Computed values

formula & symmetry & method & C13 [GPa] & C33 [GPa] & C44 [GPa] & VRH Poisson's ratio & polycrystalline longitudinal sound velocity [km/s] & transverse acoustic velocity vT in polycrystalline form [km/s] \\
\hline
MgCd3Zn2Se6 & P3m1 & DFT (PBEsol) & 38.15 & 95.98 & 14.30 & 0.356 & 3.853 & 1.824 \\
SrCa2Sb2 & P-3m1 & DFT (PBEsol) & 24.88 & 34.06 & 25.71 & 0.276 & 3.773 & 2.099 \\